First-principles data

Formula; System; Theory; Separation of the hydrogen and iodine atoms between which the reaction forms a bond [Å]; Mayer bond order for the hydrogen–iodine bond established in the course of the reaction
reactant adduct in the vapor-phase protolysis step Ta(OH)I4 + H2O → Ta(OH)2I3 + HI; spin singlet; ωB97X-D3(BJ); 2.90; 0.00